Calculated properties

Crystal; Symmetry; Case; Theory; Remark; Result
Al substituting for Cu at the Σ5 (210)[001] symmetric tilt grain boundary in fcc Cu; -; one Al atom per 0.14 nm² of boundary, pulled along its normal at 0 K with the lateral lattice held, 30-site bicrystal 3.6 Å across at its narrowest with boundaries 12 Å apart, strain counted from the clean bicrystal's length, tension positive; r²SCAN; -; "normal stress (at 0% strain) -3.1 GPa; normal stress (at 3% strain) 2.9 GPa; normal stress (at 6% strain) 8.1 GPa; normal stress (at 9% strain) 12.2 GPa; normal stress (at 12% strain) 15.4 GPa; normal stress (at 15% strain) 17.7 GPa"
orthorhombic Hf₀.₅Zr₀.₅O₂(100) slab supported on non-crystalline SiO₂; -; "Zr atom (bonded to 6 O at 1.96 to 2.43 Å; 2.6 Å from the defect's centre; 1.5 Å into the orthorhombic Hf0.5Zr0.5O2 from the interface) at an O vacancy with added 2 H (charge +4; 0.4 Å into the amorphous SiO2 from the interface) in a stack"; HSE06 ΔSCF; "atoms' shifts narrowly missed their lab check; one small model of the interface; the alloy is an ordered stand-in; the passivant doesn't stay bonded at the defect"; core-level Zr 3d binding-energy shift (relative to the same atom without the defect) 1.35 eV
the aqueous conversion of [Ru(C2H3O2)2(OH)(H2O)3] (octahedral, doublet, ligand bound by 2 carboxyl O) to [Ru(C2H3O2)2(OH)(H2O)2] (octahedral, doublet, ligand bound by 3 carboxyl O); -; "balanced by liquid water; ligand, in any protonation state: acetate"; PBE0-D3(BJ)/SMD//B3LYP-D4 with no outer waters; not checked against measurements; standard Gibbs energy change at 25 °C 19.8 kJ/mol
single F-for-O substitution in an amorphous oxide with cation composition In:Ga:Zn = 1:3:2; -; at an O site originally bonded to Ga at 1.85 Å, Ga at 1.87 Å, Ga at 1.89 Å, Fermi level at the conduction band minimum, against ½F2 and ½O2; HSE06; "a learned potential made the glass; not checked against measurements; one site in one model"; formation energy (charge +1) 0.68 eV
As₂Se₃ (amorphous); -; reaction As-Se + HF → As-F + H-Se of one molecule with one As-Se bond, at one 2.41 Å bond picked for a low transition state, with the attacked As bonded to 3 Se, and the leaving Se to 2 As at an angle of 89° to the bond; rev-vdW-DF2 on r²SCAN+rVV10 geometries; "the same calculation in r2SCAN+rVV10 missed its lab check on reaction energies; a learned potential made the glass"; reaction energy (from the free gas and the empty glass, negative if favourable) 0.16 eV
hydroxylated anatase TiO₂ (001) facet with 4.7 singly coordinated OH groups per nm²; -; "Cl atom (bonded to Ti; accepting an H bond from O; one of 2 alike) of intact adsorbed TiCl4, coverage 0.78 per nm²"; HSE06 ΔSCF on r²SCAN+rVV10 geometries; "its lab check passed, but had no case like this; the real surface's full reconstruction is left out; a bond of the surface opens"; core-level Cl 2p3/2 binding energy (from the vacuum level of the adsorbate-free surface, calibrated to one measured line) 204.39 eV
WC; P-6m2, hexagonal; random substitution of tungsten by molybdenum, 11.8 per 100 lattice sites, or 24% of the W sites; PBEsol; -; density of states at the Fermi level 0.17 states/(eV atom)
isolated Zn adatom on a 1T-PtS₂ monolayer; -; -; transition-state theory on rev-vdW-DF2 with r²SCAN+rVV10's prefactor; "the same calculation in r2SCAN+rVV10 missed its lab check on barriers; only a scale, as the barrier is under 3 kT"; "rate per path of hopping in the easiest direction (25 °C) 1.9e+12 s⁻¹; rate per path of hopping in the easiest direction (100 °C) 2.5e+12 s⁻¹; rate per path of hopping in the easiest direction (250 °C) 3.6e+12 s⁻¹; rate per path of hopping in the easiest direction (400 °C) 4.3e+12 s⁻¹"
amorphous indium-gallium oxide (2:1 In:Ga); -; "Ga atom (bonded to 6 O; 2.57 Å from the defect) at an O vacancy holding two H (charge +2; as one H on metal and a hydroxyl; the missing O was bonded to 2 In and 2 Ga; nearest metals Ga at 1.8 Å, Ga at 1.9 Å, In at 2.7 Å, In at 3.2 Å and Ga at 3.5 Å)"; r²SCAN; "not checked against measurements; a learned potential made the glass; includes a lasting rearrangement of the glass; without the cell's charged background, about 0.2 eV higher per unit of positive charge; with the core hole its sign may differ"; "initial-state Ga 1s binding-energy shift (relative to its element's mean in the defect-free film) -0.06 eV; initial-state Ga 1s binding-energy shift (relative to the same atom without the defect) 0.24 eV"
a shorted capacitor of wurtzite AlN (0001) between Pt(111) electrodes; -; 8 cation planes thick, fcc Pt strained to fit the film, abrupt single-domain model, with 1 N added for each outermost cation at its top interface, at the top electrode; PBEsol on r²SCAN+rVV10 geometries; "the same calculation in r2SCAN+rVV10 missed its lab check; an electrode reconstructed; includes any change in the interface's bonding"; change in the electron barrier on polarization switching (pointing away from the electrode minus toward it) 1.63 eV
bilayer of GaSe-type GaInS2 (S-Ga-In-S from the bottom) on GaSe in AbbA BccB stacking; -; sites lettered from the bottom, anions in capitals, strained to a common lattice; r²SCAN+rVV10; not checked against measurements; "valence band maximum relative to the vacuum above (at 0.14 of the way from Γ to K) -6.296 eV; share of the valence band maximum on layer 1 from the bottom 70 %; share of the valence band maximum on layer 2 from the bottom 30 %; conduction band minimum relative to the vacuum above (at Γ) -4.489 eV; share of the conduction band minimum on layer 1 from the bottom 9 %; share of the conduction band minimum on layer 2 from the bottom 91 %"
ZnSnO₃ (amorphous); -; reaction Zn-O + NH3 → Zn-NH2 + H-O of one molecule with one Zn-O bond, at one 2.09 Å bond picked as typical, with the attacked Zn bonded to 4 O, and the leaving O to 2 Sn and 1 Zn at angles of 95° and 140° to the bond; r²SCAN+rVV10; "a learned potential made the glass; other bonds change too"; "zero-point correction to the energy of the molecule beside the bond before it reacts (relative to the free gas and the empty glass) 0.18 eV; zero-point correction to the transition-state energy (relative to the free gas and the empty glass) 0.02 eV; zero-point correction to the reaction energy (from the free gas and the empty glass) 0.14 eV"
CF₄ on Rh(100); -; -; detailed balance with unit sticking on rev-vdW-DF2; this method missed its lab check on binding energies; "log10 of the desorption rate constant in s⁻¹ (200 °C) 13.4; log10 of the desorption rate constant in s⁻¹ (300 °C) 13.5; log10 of the desorption rate constant in s⁻¹ (400 °C) 13.5"
TiSi2; Fddd; free-standing 1.07 nm thick (001) film, with a the shortest axis and c the longest, 5 atomic layers, with 5.1 Cl atoms/nm² adsorbed in an ordered layer on the top face; r²SCAN; -; density of states at the Fermi level (per atom of the conductor) 0.298 states/(eV atom)
SiN:H (Si-rich, amorphous, H content 13 at.%, model Si₅₂N₅₆H₁₆); -; reaction Si-H + NH3 → Si-NH2 + H2 of one molecule with one Si-H bond, at one 1.48 Å bond picked as typical, with the attacked Si bonded to H at 1.48, N at 1.75, N at 1.77 and Si at 2.41 Å, and the leaving H to 1 Si; PBE0-D3(BJ) on r²SCAN+rVV10 geometries; "barely checked against measurements; the glass is a bond-switching model; other bonds change too; probably about 0.2 eV too low, to judge by coupled cluster on molecules; includes the molecule's move from another atom, where it may react more easily"; activation barrier (from the molecule's lowest state beside the bond) 2.12 eV
an adlayer of dmap on Ni/Si-terminated NiSi(010) (axes b < a < c); -; 1.16 nm² cell, dmap: 1-dimethylamino-2-propoxide; optB88-vdW//rev-vdW-DF2; "not checked against measurements; a wider cell binds a lone adsorbate more strongly"; mean formation energy per adsorbate (0.9 per nm², against CH4(g), H2O(g), NH3(g) and H2(g)) 2.19 eV
α-cristobalite SiO₂(101) with a single-silanol density of 4.9 nm⁻²; -; "band of the Si-O stretch of OH bonded to Hf and Si (mixed with the bend of OH bonded to Si; motion of the slab's own bonds; 2 modes per cell) at the reacting site after the step O-HfCl3* + H2 → O-HfHCl2* + HCl (earlier: HfCl4 binds at O-H and loses Cl as HCl), 1.6 nm² cell"; r²SCAN+rVV10; the product may have lower forms; "mean length of the stretching bonds 1.675 Å; Cartesian force constant between the bond's two atoms (along the bond) 18.5 eV/Å²"
amorphous indium-zinc oxide (1:1 In:Zn); -; "Zn atom (bonded to 3 O; to 4 O without the defect; 1.80 Å from the defect) at an O vacancy (charge 0; the missing O was bonded to 1 In and 2 Zn; nearest metals In at 1.2 Å, Zn at 1.8 Å, Zn at 1.8 Å, In at 3.4 Å and Zn at 3.5 Å)"; r²SCAN; "such values missed their lab check; a learned potential made the glass"; "quadrupole coupling C_Q of ⁶⁷Zn -15.1 MHz; field-gradient asymmetry η 0.58"
Mg-decorated Σ13(431)/[-111] STGB in bcc-Mo; -; 0.99 solute atoms per nm²; RPBE; the same calculation in r2SCAN missed its lab check; segregation energy from its most stable site in bulk Mo (negative if bound) (most stable site) -0.44 eV
4H-SiC; P6₃mc, hexagonal; C-Ga pair (C_Si–Ga_Si), 4H polytype, charge -1, Cs symmetry; r²SCAN; -; "mean distance from C to 3 C neighbours (for the defect's C) 1.666 Å; net spin moment 0 μB"
monoclinic HfO₂; P2₁/c, monoclinic; oxygen divacancy (V_O–V_O), on the O site with 3 Hf neighbours at a mean 2.08 Å and the O site with 3 Hf neighbours at a mean 2.08 Å, net spin 1 μB at charge +3 and 0 μB at charge +2; DD-r²SCAN + one-dimensional multiphonon theory with HSE06 coupling; "the pair isn't bound at some charges; from an extrapolated curve; other routes probably dominate; such values missed their lab check badly, and real capture can be far faster"; direct multiphonon capture cross-section at 300 K (electron capture at charge +3) 1.4e-21 cm²
amorphous indium-zinc oxide (1:2 In:Zn); -; "O atom (bonded to 1 In and 3 Zn; 3.22 Å from the defect) at an O vacancy (charge +2; the missing O was bonded to 2 In and 2 Zn; nearest metals Zn at 1.7 Å, In at 2.2 Å, In at 2.3 Å, Zn at 2.9 Å and Zn at 3.2 Å)"; HSE06 on r²SCAN geometries; "such values missed their lab check; a learned potential made the glass"; quadrupole coupling C_Q of ¹⁷O -2.51 MHz
zinc blende GaP; -; P antisite on the Ga site, charge +1, spin 1/2, about C3v symmetry; r²SCAN on HSE06 geometries; -; "net spin on all the Ga atoms 0.12 electrons; net spin on all the P atoms 0.88 electrons"
unsupported (-111) nanosheet comprising 6 cationic layers of m-HfO₂ (P21/c); -; bare, doped with 2 Lu for Hf and 1 O vacancy per 44 Å² cell, dopants in the second cation layer; PBEsol on r²SCAN+rVV10 geometries; "not checked against measurements; includes a move of the O vacancy to the surface"; "solution energy (taking up bixbyite Lu2O3 and giving off monoclinic HfO2) 0.217 eV per Lu; change on doping in the vacuum-level step (face near the dopants minus far face) -0.75 eV"